Computed values

With GGA-PBEsol, we obtain for RbNbS2 (rubidium niobium sulfide) (P-6m2) a bulk elastic modulus of 76 GPa.
Calculations on Li2HfI6 (R-3) with rVV10 yield a bulk elastic modulus of 17 GPa.
Calculations on Sc2RuP (scandium ruthenium phosphide) (Amm2) with PET-OMAD-S (machine-learned potential) (remark: doubtful: it relaxed to a cell whose proportions differ from the given one's by over 8%) yield a bulk elastic modulus of 116 GPa.
With PET-MAD-S 1.6 (machine-learned potential), we obtain for MgLuCuP2 (magnesium lutetium copper phosphide) (P3m1) a bulk elastic modulus of 70 GPa.
With PET-OMAD-S (machine-learned potential), we obtain for the Ti-Mo-Al compound Ti2MoAl (P42/mmc) a bulk elastic modulus of 140 GPa.
Calculations on Nb3AsP2 (P-6m2) with HSE06 hybrid DFT yield a bulk elastic modulus of 196 GPa.
Calculations on Zr3VC4 (zirconium vanadium carbide) (Cmmm) with PET-OMAD-S (machine-learned potential) yield a bulk elastic modulus of 234 GPa.
With PET-MAD-S 1.6 (machine-learned potential), we obtain for Fr3Cs3H2F4 (C2/m) a bulk elastic modulus of 18 GPa.
With PET-OMat-S (machine-learned potential), we obtain for Fe2Sb2O7 (C2/m) (remark: not the ground state; doubtful: it relaxed to a cell whose proportions differ from the given one's by over 8%) a bulk elastic modulus of 70 GPa.
With GGA-PBEsol, we obtain for Yb6LuScO2 (ytterbium lutetium scandium oxide) (Fm-3m) a bulk elastic modulus of 53 GPa.
Calculations on TiTaNbRu3 (P3m1) with PET-MAD-S 1.6 (machine-learned potential) yield a bulk elastic modulus of 181 GPa.
Calculations on Sc2VAlN (scandium vanadium aluminum nitride) (P4/mmm) with GGA-PBEsol yield a bulk elastic modulus of 136 GPa.
With PET-MAD-S 1.6 (machine-learned potential), we obtain for the Ta-W-Ru compound Ta2W3Ru2 (R-3m) a bulk elastic modulus of 226 GPa.
With GGA-PBEsol, we obtain for CaPdCuP2 (calcium palladium copper phosphide) (I-4m2) a bulk elastic modulus of 116 GPa.
With r2SCAN+rVV10, we obtain for Hf3SSe5 (P3m1) a bulk elastic modulus of 36 GPa.
Calculations on Mn2PdGe (P4/mmm) with HSE06 hybrid DFT yield a bulk elastic modulus of 105 GPa.
Calculations on Rb2CdBr4 (I4/mmm) with HSE06 hybrid DFT yield a bulk elastic modulus of 16 GPa.
Calculations on InGa3As2Sb2 (Amm2) with PET-OMAD-S (machine-learned potential) yield a bulk elastic modulus of 53 GPa.
Calculations on V6GeAs (Pm-3) with PET-OMat-S (machine-learned potential) yield a bulk elastic modulus of 163 GPa.
With GGA-PBEsol, we obtain for CuZn2Al (Pmmn) a bulk elastic modulus of 100 GPa.
With GGA-PBEsol, we obtain for IrSi2 (Cmce) a bulk elastic modulus of 210 GPa.
With HSE06 hybrid DFT, we obtain for Gd4O4SeS (C2/m) a bulk elastic modulus of 116 GPa.
Calculations on Ag2HgSnTeSe3 (Cm) with PET-OMat-S (machine-learned potential) yield a bulk elastic modulus of 40 GPa.
With GGA-PBEsol, we obtain for Nb2Co3Cu (R-3m) a bulk elastic modulus of 242 GPa.
Calculations on CdScAu2Si2 (P-6m2) with HSE06 hybrid DFT yield a bulk elastic modulus of 106 GPa.
With DFT-LDA, we obtain for Zr2MoAu (Fm-3m) a bulk elastic modulus of 173 GPa.
With GGA-PBEsol, we obtain for RbY2TlSe4 (rubidium yttrium thallium selenide) (P-6m2) a bulk elastic modulus of 42 GPa.
Calculations on Pt2AlGe (platinum aluminum germanide) (Pmc21) with r2SCAN meta-GGA yield a bulk elastic modulus of 164 GPa.
Calculations on Rh10SnPb (C2/m) with PET-OMAD-S (machine-learned potential) yield a bulk elastic modulus of 226 GPa.
Calculations on the Ta-Cu compound TaCu (Pnma) with GGA-PBEsol yield a bulk elastic modulus of 200 GPa.
Calculations on Sc3InAl2N6 (scandium indium aluminum nitride) (P-3m1) with PET-OMAD-S (machine-learned potential) yield a bulk elastic modulus of 217 GPa.
Calculations on MgAg2SnS4 (magnesium silver tin sulfide) (I-4) with GGA-PBEsol yield a bulk elastic modulus of 61 GPa.